Calculated properties

Calculations on the (6 1̄ 1) surface plane of cubic ruthenium aluminide (space group Pm3̄m) (unreconstructed, vicinal to Al-ended (100), second lowest-energy edge termination in PBEsol at midway chemical potentials, whose least coordinated atom is Al with 4 neighbours, with 1 more Al atom per period than the crystal and its terraces would have) with RPBE on rescaled PBEsol geometries (remark: not checked against measurements) yield a workfunction of 3.58 eV.